Crystal	Space group	Method	Result
tetragonal GdPoCl	P4/nmm	r2SCAN+rVV10	zz component of the Cl electric-field-gradient tensor in its principal axis system 4.57 ×10²¹ V/m²; (Vxx − Vyy)/Vzz at the Cl site 0.00; Cl quadrupolar coupling constant CQ (absolute value) 9.02 MHz; highest-frequency Cl NQR line 4.51 MHz
tetragonal MnCuLiCl6	P42nm	r2SCAN+U	electron density-of-states effective mass 4.9 mₑ; electron effective density of states (Nc) at 300 K 2.7e+20 cm^-3; gap to the next-higher conduction band in the same spin channel 0.20 eV; mh 2.3 mₑ; m*_DOS,h 5.7 mₑ; effective valence band density of states (300 K) 3.4e+20 cm^-3
Rb4OSe	Fddd	r2SCAN with spin–orbit coupling	band gap Eg including spin-orbit coupling (r2SCAN) 1.64 eV
Y5Ir2Pb	I4/mcm	r2SCAN	inverse volume compressibility 63.5 GPa
orthorhombic Os2CeB2	Fddd	r2SCAN	occupation n_5d per Ce atom 2.1; normalized first moment of the occupied Ce 5d projected density of states about EF -2.97 eV; occupation n_4f per Ce atom 1.1; normalized first moment of the occupied Ce 4f projected density of states about EF -0.69 eV; occupation n_5d per Os atom 6.9; normalized first moment of the occupied Os 5d projected density of states about EF -3.13 eV
tetragonal BiAgPd5	P4/mmm	r2SCAN	calculated band-gap energy 0.0 eV
monoclinic C10H8Br2Fe	P21	r2SCAN+rVV10	C46 -3.9 GPa
Mn6ZnGe6	P6/mmm	r2SCAN	density of states at the Fermi level 0.31 per eV per atom
hexagonal Ga2CoZr3Hf3	P-62m	r2SCAN	zz component of the Ga electric-field-gradient tensor in its principal axis system 9.03 ×10²¹ V/m²; (Vxx − Vyy)/Vzz at the Ga site 0.00; Ga quadrupolar coupling constant CQ (absolute value) 37.3 MHz; highest-frequency Ga NQR line 18.7 MHz
TaRhPt2	Amm2	r2SCAN	unscreened Drude ħω_p 2.00 eV; minimum Drude plasma frequency over polarization directions 1.83 eV; fraction of incident sunlight absorbed by an opaque specimen 43 %; visible light transmission (VLT) through a 10 nm film 12 %; width of the hyperbolic region 0.00 eV; average interband contribution to Im(ε) in the 800–2500 nm range 34
cubic PtCa6O8	Fm-3m	r2SCAN	bulk/shear modulus ratio 1.68; longitudinal speed of sound 6.76 km s⁻¹; vt 3.90 km s⁻¹; vm 4.33 km s⁻¹; Debye characteristic temperature 534 K; κL,min 1.4 W/mK
tetragonal AgMgSc2	P4/mmm	r2SCAN	intraband plasma frequency 2.88 eV; √⟨v_F²⟩ 4.18 ×10⁵ m/s; λ × ρ0 26.2 ×10⁻¹⁶ Ω m²; ωp,min 2.11 eV; largest principal value of ωp 3.99 eV; product of bulk resistivity and mean free path (ρ0λ) along the optimal axis 14.3 ×10⁻¹⁶ Ω m²
monoclinic Cu2Rh4Sr3	C2/m	r2SCAN	occupation n_4d per Rh atom 8.6; normalized first moment of the occupied Rh 4d projected density of states about EF -2.25 eV; occupation n_3d per Cu atom 9.8; normalized first moment of the occupied Cu 3d projected density of states about EF -2.61 eV
rhombohedral Na3ThC4O12	R32	r2SCAN	heat of formation -2.0 eV/atom
monoclinic V2BaTeO8	P21/c	r2SCAN	CBM effective mass 30.00 mₑ
monoclinic V2OF4	C2/c	HSE06	calculated band-gap energy 2.9 eV
TiCuAuZn	F-43m	r2SCAN	occupation n_3d per Zn atom 10; normalized first moment of the occupied Zn 3d projected density of states about EF -7.51 eV
NiCr2Te4	Fd-3m	r2SCAN	nickel site moment -0.68 μB; chromium site moment 3.11 μB; tellurium site moment -0.14 μB
hexagonal PtTaSi	P-62m	r2SCAN	average interband contribution to Im(ε) in the 800–2500 nm range 29
orthorhombic In2Ca3O6	Pmc21	r2SCAN	energy separation between the two highest valence bands 0.00 eV
tetragonal AuRuHf2	P4/mmm	r2SCAN	DOS at EF with SOC 0.59 per eV per atom
hexagonal Ni6NbTi	P-6m2	r2SCAN	occupation n_3d per Ti atom 2.9; normalized first moment of the occupied Ti 3d projected density of states about EF -2.82 eV; occupation n_4d per Nb atom 4.4; normalized first moment of the occupied Nb 4d projected density of states about EF -3.58 eV; occupation n_3d per Ni atom 8.8; normalized first moment of the occupied Ni 3d projected density of states about EF -2.40 eV
tetragonal CaSrRb2As2	P-4m2	r2SCAN+rVV10	ab-plane effective electron mass 0.23 mₑ; electron effective mass along [001] 0.33 mₑ
CsRb2NpCl8	P2/m	r2SCAN+rVV10	neptunium site moment 2.65 μB